Calculated properties

Formula & Space group & Functional & Density of states within about 0.2 eV of the Fermi level [states/eV per atom] & Mean Fermi velocity [10⁵ m/s] \\
\hline
LiRh$_{2}$Ga & Fm$\bar{3}$m, No. 225 & PBEsol & 0.756 & 5.066 \\